{"compound": "amorphous Ga-Zn oxide (Ga:Zn = 5:1)", "system": "O atom (of a hydroxyl; neighbours Ga at 1.89 Å (which has 5 O), Ga at 1.90 Å (5 O); H at 1.004 Å; 1.0 Å from the defect) at interstitial H (charge +1; as a hydroxyl; nearest metals Zn at 2.4 Å, Ga at 2.6 Å, Ga at 2.6 Å, Zn at 2.8 Å and Zn at 2.8 Å)", "method": "LAK on r2SCAN geometries", "remark": "such values missed their lab check; a learned potential made the glass; the sign means little, as η is near 1", "quadrupole coupling C_Q of ¹⁷O [MHz]": -5.55, "field-gradient asymmetry η": 0.90}
{"compound": "gaseous RhOI", "system": "name: iodooxorhodium", "method": "PBE0-D3(BJ)//ωB97X-D3(BJ)", "remark": "not checked against measurements", "vertical ionization energy [eV]": 9.16, "adiabatic electron affinity [eV]": 2.90}
{"compound": "amorphous InGaZnO4 with 6.9 OH per nm²", "system": "reaction O-H* + O-AlCl2* → (O)2AlCl* + HCl (later ligand exchange; following O-H* + AlCl3 → O-AlCl2* + HCl; the grafted Al is bonded to one O and one OH of the surface), 1.16 nm² cell", "method": "r2SCAN+rVV10", "remark": "not checked against measurements; may be largely strain; one patch of a glass that a learned potential made; other bonds change too", "reaction energy (to the separated products) [eV]": 1.85}
{"compound": "Si(OEt)4 adsorbed on bare NiSi(010), in the setting Pnma, whose b is the shortest axis", "system": "intact molecule, surface coverage 0.44 nm^-2", "method": "r2SCAN+rVV10", "remark": "the thin slab distorts; the surface is metastable, as it has a lower form", "shortest bond from adsorbate O to surface Ni [Å]": 2.21, "shortest bond from adsorbate O to surface Si [Å]": 1.95, "largest change in C-O bond length on adsorption [Å]": 0.069, "largest change in Si-O bond length on adsorption [Å]": 0.057, "largest change in C-C bond length on adsorption [Å]": -0.011}
{"compound": "clean Ge(001)-(2×1) surface", "system": "reaction SiH4(g) → SiH3* + H* (dissociative adsorption) at the two atoms of one dimer (bare Ge and bare Ge), 2.56 nm² simulation cell", "method": "HSE06-D3(BJ)//r2SCAN+rVV10", "remark": "r2SCAN+rVV10 missed its lab check on barriers", "activation barrier (from the adsorbed state) [eV]": 0.68, "transition-state energy (relative to the separated reactants) [eV]": 0.20, "reverse barrier [eV]": 1.80, "overall barrier (largest rise from any state to a later one) [eV]": 0.68}
{"compound": "interstitial fluorine in amorphous indium gallium zinc oxide (In:Ga:Zn = 3:2:1)", "system": "at a site where it rests at charge -1 as a fluoride ion, with F bonded to Zn at 2.07 Å, Ga at 2.16 Å, In at 2.33 Å, Fermi level at the conduction band minimum, against ½F2", "method": "HISS", "remark": "a learned potential made the glass; not checked against measurements; one site in one model", "formation energy (charge -1) [eV]": -3.62}
{"compound": "Si₀.₅Ge₀.₅(100) with Si–OH and Ge–H on every dimer, alternating sides along the dimer row", "system": "surface Si atom (bonded to 2 Si and Ge, and to O of the adsorbate; 2.8 Å below the adsorbate-free surface's top heavy atom) beside reacted O2 (inserted into a surface Si-Si bond), adsorbed at a surface density of 0.82 × 10¹⁴ per cm²", "method": "r2SCAN on r2SCAN+rVV10 geometries", "remark": "one random arrangement of the alloy; other products may be lower", "Bader charge of Si (ground state) [e]": 0.91, "Bader charge of Si (with the core hole, counting its charge) [e]": -0.09}
{"compound": "cyclo[C(CHCH2)CHCHCHCHCH] adsorbed on Ru(10-11)", "method": "detailed balance with unit sticking on optB88-vdW//rev-vdW-DF2", "remark": "the same calculation in rev-vdW-DF2 missed its lab check on binding energies", "log10 of the desorption rate constant in s⁻¹ (200 °C)": -20.5, "log10 of the desorption rate constant in s⁻¹ (300 °C)": -13.4, "log10 of the desorption rate constant in s⁻¹ (400 °C)": -8.5}
{"compound": "interstitial hydrogen in amorphous indium gallium zinc oxide (In:Ga:Zn = 1:3:2)", "system": "H sitting 2.25 Å from the In it is bonded to, first O neighbour of H at 2.32 Å, defect in the 0 charge state", "method": "r2SCAN", "remark": "a learned potential made the glass", "Bader charge of H [e]": -0.05}
{"compound": "amorphous HfO2 with 6.7 OH per nm²", "system": "reaction Ru(dmpd)2 → Ru(dmpd)* + dmpd* (Ru(dmpd)2 = bis(2,4-dimethylpentadienyl)ruthenium), 1.19 nm² cell", "method": "ωB97M-V//r2SCAN+rVV10", "remark": "not checked against measurements; one patch of a glass that a learned potential made; other bonds change too", "reaction energy (from the separated reactants to the adsorbed products) [eV]": 0.98}
{"compound": "intermediate in the gas-phase ligand metathesis TiCl₄ + BH₃ → TiHCl₃ + BH₂Cl", "system": "singlet spin state, old bonds retained alongside the new", "method": "ωB97X-D3(BJ)", "Ti-Cl distance (bond that the reaction breaks) [Å]": 2.49, "Ti-Cl Mayer bond order (bond that the reaction breaks)": 0.48, "B-H distance (bond that the reaction breaks) [Å]": 1.25, "B-H Mayer bond order (bond that the reaction breaks)": 0.70, "Ti-H distance (bond that the reaction forms) [Å]": 1.98, "Ti-H Mayer bond order (bond that the reaction forms)": 0.26}
{"compound": "interstitial H in amorphous Ga-Zn oxide (Ga:Zn = 2:1)", "system": "charge -1, as a hydroxyl whose O is bonded to Zn at 2.02 Å, Zn at 2.11 Å, Ga at 2.23 Å, with the next O 2.19 Å from H", "method": "r2SCAN", "remark": "a learned potential made the glass; this method's wavenumbers just missed their lab check", "harmonic O-H stretch wavenumber [cm-1]": 3725, "O-H bond length [Å]": 0.967, "Bader charge of H [e]": 0.57}
{"compound": "uncovered Cu(111) compared with a SiOCH surrogate, methylated amorphous SiO₂ carrying 2.8 Si-bound CH₃ and 1.4 OH per nm²", "system": "initial uptake of bis(ethylcyclopentadienyl)ruthenium after the inhibitor 1-hexyne (100 Pa; a full layer wherever it stays), precursor pressure of 10 Pa", "method": "transition-state theory on optB88-vdW//r2SCAN+rVV10 (no better than guessing on published processes)", "remark": "r2SCAN+rVV10 missed its lab check on sticking probabilities; first steps on ideal surfaces, not a film's selectivity; one patch of a glass that a learned potential made; the slab may have a lower form; this approach missed its lab check on selectivity; uptake on Cu(111) is rough; uptake on SiOCH may be too high", "log10 of the uptake rate on Cu(111) over that on SiOCH (250 °C)": -26.1, "log10 of the uptake rate on Cu(111) over that on SiOCH (350 °C)": -22.6}
{"compound": "the gas-phase reaction Hf(CH3O)(MeCp)2(CH3) + HOSiH2OSiH2OH → Hf(OSiH2OSiH2OH)(CH3O)(MeCp)(CH3) + MeCpH", "system": "second reactant: a molecular model of a pair of neighbouring silanols; surface modeled: silica; MeCpH: 1-methylcyclopentadiene", "method": "transition-state theory with Eckart tunneling on ωB97M-V//ωB97X-D3(BJ)", "remark": "not checked against measurements; a proton relay through the neighboring OH wasn't searched, and can be far lower", "log10 of the rate constant in cm³ molecule⁻¹ s⁻¹ (100 °C, high-pressure limit)": -21.3, "log10 of the rate constant in cm³ molecule⁻¹ s⁻¹ (200 °C, high-pressure limit)": -20.6, "log10 of the rate constant in cm³ molecule⁻¹ s⁻¹ (300 °C, high-pressure limit)": -20.0, "log10 of the rate constant in cm³ molecule⁻¹ s⁻¹ (400 °C, high-pressure limit)": -19.6}
{"compound": "amorphous InZnO_x (In/Zn = 1/1)", "system": "O atom (bonded to 1 In and 2 Zn; 1.72 Å from the defect) at interstitial H (charge +1; as a hydroxyl; nearest metals In at 2.5 Å, In at 2.7 Å, In at 2.7 Å, Zn at 2.8 Å and Zn at 2.9 Å)", "method": "r2SCAN", "remark": "not checked against measurements; a learned potential made the glass; includes a lasting rearrangement of the glass; without the cell's charged background, about 0.2 eV higher per unit of positive charge; with the core hole its sign may differ", "initial-state O 1s binding-energy shift (relative to its element's mean in the defect-free film) [eV]": -0.39, "initial-state O 1s binding-energy shift (relative to the same atom without the defect) [eV]": -0.04}
{"compound": "the reaction Rh(C2H4)2Cp(g) + 15/2 H2(g) → Rh(s) + 2 C2H4(g) + 5 CH4(g)", "method": "optB88-vdW//rev-vdW-DF2", "remark": "this method missed its lab check, putting depositions too far uphill", "electronic reaction energy [eV]": -5.73, "reaction free energy with each gas at 1 bar (200 °C) [eV]": -4.31, "reaction free energy with each gas at 1 bar (300 °C) [eV]": -4.23, "reaction free energy with each gas at 1 bar (400 °C) [eV]": -4.12}
{"compound": "a-Si₃N₄ with 4.3 NH₂/nm² and 4.3 NH/nm²", "system": "I atom (bonded to Hf; one of 4 alike) of intact adsorbed HfI4, adsorbed at a surface density of 0.86 × 10¹⁴ per cm²", "method": "PBEsol ΔSCF on r2SCAN+rVV10 geometries", "remark": "its lab check passed, but had no case like this; one small patch, and a learned potential made the glass; the surface is metastable, as it has a lower form; at best metastable, as a reacted form is lower", "core-level I 3d5/2 binding energy (from the vacuum level of the adsorbate-free surface, calibrated to one measured line) [eV]": 623.07}
{"compound": "Ta at the Mo/TaN coincidence phase boundary, (110) plane of Mo against the N-terminated (0001) plane of WC-type TaN", "system": "preferred site, area per solute 1.05 nm², surface cell ratio 15:14, relative rotation 0.4°, residual TaN strain 1.4% / -0.7%", "method": "r2SCAN", "remark": "an idealized interface, with no sites tried inside the TaN", "shortest Ta-N distance from the solute [Å]": 2.16, "shortest Ta-Mo distance from the solute [Å]": 2.67, "shortest Ta-Ta distance from the solute [Å]": 2.85, "Bader charge of the Ta solute [e]": 1.34, "Voronoi volume of the Ta solute [Å³]": 13.9}
{"compound": "Al3V", "space_group": "I4/mmm", "system": "Al vacancy, site of multiplicity 4 and symmetry -4m2, D022 structure", "method": "PBEsol + dilute-defect thermodynamics", "remark": "the same calculation in r2SCAN missed its lab check on diffusion in compounds", "effective (Arrhenius) formation energy at 300 °C (stoichiometric crystal) [eV]": 2.02, "effective (Arrhenius) formation energy at 300 °C (0.2 at.% excess Al) [eV]": 2.45, "effective (Arrhenius) formation energy at 300 °C (0.2 at.% excess V) [eV]": 1.71}
{"compound": "gaseous PdF3", "system": "name: palladium trifluoride", "method": "ωB97M-V//ωB97X-D3(BJ)", "change in the anion's energy on relaxing from the neutral's geometry [eV]": -0.40}
{"compound": "amorphous oxide with a metal composition of In:Ga:Zn = 2:1:1", "system": "O atom (bonded to 3 In and 1 Ga at 1.88 to 2.39 Å), undefected host, quenched structure no. 5", "method": "LAK on r2SCAN geometries", "remark": "such values missed their lab check; a learned potential made the glass; the sign means little, as η is near 1", "quadrupole coupling C_Q of ¹⁷O [MHz]": -1.29}
{"compound": "the reaction Si2H6* → 2 SiH3* on Mo(110) precovered with 3.6 Br per nm²", "system": "1.12 nm² cell", "method": "optB88-vdW//rev-vdW-DF2", "remark": "not checked against measurements; it may split as it lands; an adsorbed state may be short-lived", "reaction energy (each species adsorbed separately) [eV]": -1.91}
{"compound": "H₂O on OH/H-terminated GaAs(110), one OH per top Ga and one H per top As", "system": "coverage 0.74 per nm², reacted: split into OH2 (with H from the surface, unbound) and H (on O), 1 O-H bond opened", "method": "ωB97M-V//r2SCAN+rVV10", "remark": "not checked against measurements; the surface is metastable, as it has a lower form; other products may be lower", "reactive adsorption energy from the gas (negative if exothermic) [eV]": -1.00}
{"compound": "Si/C co-substituted wurtzite AlN (8.33% of cation sites Si, 8.33% of anion sites C)", "system": "σ = 0, single SQS configuration, Al₄₄Si₄C₄N₄₄", "method": "r2SCAN+rVV10", "remark": "not checked against measurements", "lattice constant a [Å]": 3.104, "lattice constant c [Å]": 4.974}
{"compound": "polar orthorhombic zirconium oxide", "system": "manganese at the zirconium position", "method": "HSE06", "remark": "this charge state isn't settled", "distance from the Mn atom to its nearest neighbour, O (charge -1) [Å]": 1.92, "displacement of the Mn atom from the lattice site (charge -1) [Å]": 0.25, "distance from the Mn atom to its nearest neighbour, O (charge -2) [Å]": 2.09, "displacement of the Mn atom from the lattice site (charge -2) [Å]": 0.11}
{"compound": "surface reaction CH₃C(O)CHO* + O* ⟶ CH₃C(O)CO* + OH* on the Cu(111) slab", "method": "harmonic transition-state theory on rev-vdW-DF2", "remark": "this method missed its lab check on barriers", "log10 of the forward rate constant in s⁻¹ (200 °C, per site at unit coverages)": 3.5, "log10 of the forward rate constant in s⁻¹ (300 °C, per site at unit coverages)": 5.4, "log10 of the forward rate constant in s⁻¹ (400 °C, per site at unit coverages)": 6.7, "log10 of the backward rate constant in s⁻¹ (300 °C, per site at unit coverages)": 3.6}
{"compound": "gaseous SnHMe3", "system": "name: hydridotrimethyltin", "method": "ωB97X-D3(BJ)", "zero-point energy [eV]": 3.142}
{"compound": "layered hexagonal (held flat) Al0.83Sc0.17N with O on 6.25% of the anion sites and compensating vacancies on 2.08% of the cation sites", "system": "stress-free, one quasi-random Al39Sc8N45O3 cell", "method": "LDA", "remark": "not checked against measurements", "energy relative to the wurtzite phase [meV per formula unit]": 91.3}
{"compound": "cubic cobalt disilicide (CoSi₂)", "space_group": "#225", "system": "freestanding NW (wire axis ∥ [110], D = 0.87 nm), 18-atom Co₆Si₁₂ repeat unit", "method": "r2SCAN", "mean change in bond length on relaxing from the ideal cut [%]": -1.1, "largest distance between nuclei across the wire [Å]": 7.7}
{"compound": "gaseous Fe(C4H6)(CO)", "system": "name: (butadiene)(carbonyl)iron", "method": "ωB97M-V//ωB97X-D3(BJ)", "remark": "spin-contaminated", "ground-state spin multiplicity": 3}
{"compound": "φ-AgIn2", "space_group": "I4/mcm", "system": "r2SCAN structure", "method": "r2SCAN + Boltzmann transport with a constant mean free path", "remark": "this method missed its lab check; the mean Hall coefficient's sign depends on the scattering that is assumed; the bands' parts of the mean Hall coefficient nearly cancel, so unequal scattering could change even its sign", "ordinary weak-field Hall coefficient at 295 K (negative if electron-like) (field along a) [×10⁻¹⁰ m³/C]": 0.712, "ordinary weak-field Hall coefficient at 295 K (negative if electron-like) (field along c) [×10⁻¹⁰ m³/C]": -0.400, "ordinary weak-field Hall coefficient at 295 K (negative if electron-like) (averaged over directions) [×10⁻¹⁰ m³/C]": 0.341}
{"compound": "hexagonal germanium oxide", "system": "Nᵢ migration, path: the lowest for long-range travel, charge -1", "method": "r2SCAN", "remark": "a rival form or path lies close; not checked against measurements", "migration barrier at a hydrostatic volume change of -1.5% [eV]": 1.733, "migration barrier at a hydrostatic volume change of +1.5% [eV]": 1.798, "migration barrier at -2% biaxial strain in the (001) plane [eV]": 1.679, "migration barrier at +2% biaxial strain in the (001) plane [eV]": 1.875, "migration barrier at -1% strain under uniaxial stress along [100] in the most favourable orientation [eV]": 1.743, "migration barrier at +1% strain under uniaxial stress along [100] in the most favourable orientation [eV]": 1.785}